Computed values

samarium aluminate (space group Pnma)
functional: HSE06 hybrid DFT
remark: 4f levels left out
calculated direct band gap: 6.37 eV

Na3SrNb4O12 (space group Im-3)
functional: linear response in LDA
maximum Stoner factor: 0.38

BaSb₂(PO₄)₄ (space group R-3)
functional: r2SCAN+rVV10
V/N: 12.6 A^3/atom

InGa₃Sb₃As (space group P3m1)
functional: r2SCAN+rVV10
compression modulus: 57 GPa

(COS)(CO2)5 (space group Pc), N on O's site
functional: the study of a defect (r2SCAN+rVV10, along one configuration coordinate)
acceptor-related photoluminescence bandwidth (room temperature): 0.63 eV
Huang-Rhys factor of the defect: 3.0

Cu4ZnS3 (space group I-4m2)
functional: r2SCAN meta-GGA
net magnetization: 0.00 μB per atom

tetragonal perovskite strontium hafnate, (110) facet
functional: r2SCAN meta-GGA
γ_surf: 1.29 J m-2

Mg₃Ta₄O₁₂F₂ (space group C2/c)
functional: r2SCAN meta-GGA
net magnetization: 0.00 μB per atom

WZ aluminum arsenide
functional: r2SCAN meta-GGA
net magnetization: 0.00 μB per atom

Ta₁₂HgGa₃SnC₈ (space group P3m1)
functional: r2SCAN meta-GGA
modulus of rigidity: 122 GPa
Young's modulus: 309 GPa

ordered Sn₀.₂Ge₀.₈ (space group I4₁/a), (001) facet
functional: r2SCAN+rVV10
γ_surf: 1.16 J m-2

LiSr₇Ir₁₆O₄₈ (space group P31m)
functional: r2SCAN meta-GGA
maximum magnetic moment on an individual atom: 0.76 μB
saturation magnetization: 0.13 T
energy of the lowest non-ferromagnetic order relative to the ferromagnetic state: -13 meV per magnetic atom

Cu₂AlO₂ (space group P-3m1), (10-10) facet
functional: r2SCAN meta-GGA
vacuum work function: 5.51 eV

AlSi3C3N (space group P3m1), (11-20) surface
functional: r2SCAN meta-GGA
ionization potential (IP): 5.16 eV

MnGa(AsF₆)F₆ (space group P1)
functional: r2SCAN+U+rVV10
compression modulus: 25 GPa

titanium dioxide (space group I4/m)
functional: a learned potential, on slabs that it relaxed and DFT didn't
⟨γ⟩_Wulff (MLIP-relaxed slabs, not DFT-relaxed): 0.87 J m-2
surface area share of the dominant form in the equilibrium morphology (slabs relaxed by ML potential, not DFT): 40 %
equilibrium crystal shape (ECS) flatness (slabs relaxed by ML potential, not DFT): 1
elongation of the Wulff polyhedron based on surface slabs relaxed by a machine-learned force field instead of DFT: 1.83
sphericity of the equilibrium crystal shape from slabs relaxed with a machine-learning potential rather than DFT: 0.90

Tl(IO₃)(SeO₄) (space group P-1)
functional: r2SCAN+rVV10
ρ: 5.91 g/cm^3
energy relative to the most stable decomposition products: 17 meV/atom
E_coh: 3.23 eV atom⁻¹

BeAlVO4 (space group Pnma), (100) surface
functional: r2SCAN meta-GGA
adsorption energy of intact NH₃ (r²SCAN): -1.29 eV

Hf₂₆Nb₂Mo₄C₁₉N₁₃ (space group P4/mmm)
functional: r2SCAN meta-GGA
compression modulus: 261 GPa

Na₂Li₆CeO₆ (space group R-3)
functional: r2SCAN meta-GGA
ρ: 3.51 g/cm^3
E_coh: 4.43 eV atom⁻¹

CsCu₅AuP₂ (space group P4/mmm)
functional: r2SCAN meta-GGA
energy relative to the most stable decomposition products: 17 meV/atom
DOS at EF: 0.33 per eV per atom

3R-WS2 (space group R3m)
functional: vdW-DF3-opt2
ρ: 7.69 g/cm^3
energy relative to the most stable decomposition products: -903 meV/atom
observed: density = 7.73 g/cm³ (3R)

CaCoSi2 (space group Cmcm), (061) surface, no spin
functional: r2SCAN meta-GGA
γ_surf: 1.22 J m-2

LiMg₂ZnInO₅ (space group Cm), ion: Mn2+, site: Mg
functional: r2SCAN+U, scaled to measurement
Mn²⁺ luminescence energy from r2SCAN+U: 1.73 eV

LiAg₂₄Ca₇F₄₈ (space group Cm)
functional: HSE06 hybrid DFT
calculated energy band gap: 0.48 eV

TiNiCu2 (space group I4/mmm), (110) surface, no spin
functional: r2SCAN meta-GGA
γ_surf: 2.19 J m-2

Cs₄KTiWO₃F₉ (space group Pm)
functional: r2SCAN meta-GGA
modulus of rigidity: 13 GPa
Young's modulus: 33 GPa

TaGeSi (space group P4/nmm)
functional: r2SCAN meta-GGA
ρ: 9.71 g/cm^3
energy relative to the most stable decomposition products: 94 meV/atom
E_coh: 5.79 eV atom⁻¹
DOS at EF: 0.41 per eV per atom

HfPt₅Be (space group P4/mmm), (111) facet
functional: r2SCAN meta-GGA
vacuum work function: 4.94 eV

SrPd3O4 (space group Pm-3n), elements: metals
functional: r2SCAN+rVV10
ΔE for the lowest-energy site swap of two unlike atoms: 4.66 eV

Cs₂CaGeO₄ (space group I-4), (101) facet, alternative termination
functional: r2SCAN meta-GGA
remark: perhaps lowered by a distortion
γ_surf: 0.55 J m-2

Sr4GeSi (space group R-3m)
functional: LAK
net magnetization: 0.00 μB per atom